First-principles data

Within r2SCAN meta-GGA, monoclinic PbSiSn2 (P21/m, no. 11) is found to have a density of states N(E) averaged over approximately EF ± 0.4 eV of 0.110 states/eV per atom.
Within rev-vdW-DF2, Zn substituting for Sb in Ge2SbGaTe5 (P3m1) (1 in 4) is found to have a density of states N(E) averaged over approximately EF ± 0.4 eV of 0.350 states/eV per atom.
Within rVV10, Ga substituting for Si in β-tin Si (I41/amd) (1 in 32) is found to have a density of states N(E) averaged over approximately EF ± 0.4 eV of 0.367 states/eV per atom.
Within DFT (PBEsol), a Sr_La center in hexagonal CrGe3La (P63/mmc, no. 194) (doped with 16.7% strontium) is found to have a density of states N(E) averaged over approximately EF ± 0.4 eV of 0.361 states/eV per atom, a near-EF spin polarization of -14.27 %, a net spin magnetisation per cell of 8.322 μ_B and a maximum atom-resolved spin moment of 1.532 μ_B.
Within AM05, WMo2TaN4 (P-6m2) is found to have a density of states N(E) averaged over approximately EF ± 0.4 eV of 0.342 states/eV per atom.
Within DFT (PBE), an atomically thin sheet of CuI2O2Sr2 is found to have a density of states N(E) averaged over approximately EF ± 0.4 eV of 0.188 states/eV per atom.
Within DFT (PBEsol), a Ge_i (q = 0) center in tetragonal GeSbTi (P4/nmm, no. 129) (24-atom supercell) is found to have a density of states N(E) averaged over approximately EF ± 0.4 eV of 0.375 states/eV per atom.
Within DFT (PBE), a V_Hf (q = 0) center (site 1 of 3) in trigonal Hf5N6Zr (P-3m1, no. 164) (36-atom supercell) is found to have a density of states N(E) averaged over approximately EF ± 0.4 eV of 0.274 states/eV per atom.
Within rSCAN, tetragonal AsFe2Li2P (P4mm, no. 99) is found to have a density of states N(E) averaged over approximately EF ± 0.4 eV of 0.511 states/eV per atom.
orthorhombic B6Cr2Th (Immm, no. 71) was studied in DFT (PBEsol), where its density of states N(E) averaged over approximately EF ± 0.4 eV equals 0.407 states/eV per atom, its isotropic shear modulus μ (Hill approximation) equals 223.4 GPa, its Young's modulus (Voigt–Reuss–Hill average) equals 520.8 GPa and its Hill-averaged Poisson ratio equals 0.166.
Within DFT (PBEsol), a C_O center (6-fold site) in tetragonal Ba2Cu3O6Y (doped with 8.33% carbon) is found to have a density of states N(E) averaged over approximately EF ± 0.4 eV of 0.176 states/eV per atom.
Within r2SCAN meta-GGA, a Ga_Ge center in orthorhombic GePt2Si (Pmn21, no. 31) (doped with 25% gallium) is found to have a density of states N(E) averaged over approximately EF ± 0.4 eV of 0.224 states/eV per atom.
An In_Si center (10-fold site) in orthorhombic Si4TaTi (F222, no. 22) (substituted fraction x = 1/24) was studied in DFT (PBEsol), where its density of states N(E) averaged over approximately EF ± 0.4 eV equals 0.273 states/eV per atom.
Pb substituting for Ga in Ta3Ga2 (P4/mbm) (1 in 12) was studied in optB88-vdW, where its density of states N(E) averaged over approximately EF ± 0.4 eV equals 0.372 states/eV per atom.
Within vdW-DF, B substituting for O (4-fold site) in KNb4O5F (P4/mmm) (20% B) is found to have a density of states N(E) averaged over approximately EF ± 0.4 eV of 0.467 states/eV per atom.
Within vdW-DF-C09, In2GaSb3 (P3m1) (remark: doubtful) is found to have a density of states N(E) averaged over approximately EF ± 0.4 eV of 0.046 states/eV per atom.
Within r²SCAN+D3(BJ), a Hf_Zr center in hexagonal Cl3Zr (P63/mcm, no. 193) (doped with 25% hafnium) is found to have a density of states N(E) averaged over approximately EF ± 0.4 eV of 0.250 states/eV per atom.
rhombohedral BiPtSb (R3, no. 146) was studied in TPSS, where its density of states N(E) averaged over approximately EF ± 0.4 eV equals 0.274 states/eV per atom.
A V_Pt (q = 0) center in orthorhombic AgPt2Zn (Pmmm, no. 47) (biaxially strained by +1% in the (100) plane (tetragonal {100}), cell of 32 atoms) was studied in DFT (PBEsol), where its density of states N(E) averaged over approximately EF ± 0.4 eV equals 0.393 states/eV per atom.
Within r2SCAN meta-GGA, As substituting for S (next to 3 Re) in SnReS4 (P-6m2) (1 in 16) is found to have a density of states N(E) averaged over approximately EF ± 0.4 eV of 0.284 states/eV per atom.
A neutral S vacancy in CaFeOS (P63mc) (32-atom cell) was studied in DFT (PBEsol) (remark: not the ground state), where its density of states N(E) averaged over approximately EF ± 0.4 eV equals 0.508 states/eV per atom, its near-EF spin polarization equals -77.48 %, its net spin magnetisation per cell equals 31.87 μ_B and its maximum atom-resolved spin moment equals 3.055 μ_B.
trigonal NbSe2Te2W (P3m1, no. 156) was studied in DFT-LDA (remark: doubtful: the average over energy may be far from the value at the Fermi level itself, and can even change the other way), where its density of states N(E) averaged over approximately EF ± 0.4 eV equals 0.456 states/eV per atom.
Within r2SCAN meta-GGA, an O_i (q = 0) center in monoclinic AuSn4 (C2/c, no. 15) (30-atom supercell) is found to have a density of states N(E) averaged over approximately EF ± 0.4 eV of 0.368 states/eV per atom.
A Mo_Fe center (next to 8 Fe) in D03-ordered AlFe3 (substituted fraction x = 1/24) was studied in DFT (PBE) (remark: doubtful), where its density of states N(E) averaged over approximately EF ± 0.4 eV equals 0.982 states/eV per atom, its near-EF spin polarization equals -26.24 %, its net spin magnetisation per cell equals 41.41 μ_B and its maximum atom-resolved spin moment equals 2.423 μ_B.